* In5AlP2As4 (Cm): PBE average nearest-neighbor distance at the 4-coordinate Al site 2.501 Å
* AlB5P6 (Cm): PBE average nearest-neighbor distance at the 4-coordinate Al site 2.259 Å